{"formula": "Fe4EuSb12", "sg": "Im-3, No. 204", "case": "neutral O at an interstitial site, 34-atom supercell, referenced to the pure elements", "xc": "PBEsol", "remark": "not the ground state", "defect formation energy [eV]": -1.49}
{"formula": "wolframite TaInO4", "sg": "P2/c, No. 13", "case": "substitutional Sc on the In site, 1 in every 4 substituted", "xc": "evGW0@PBEsol", "calculated widest gap near the Fermi level [eV]": 5.641, "calculated gap between filled and empty levels [eV]": 5.641}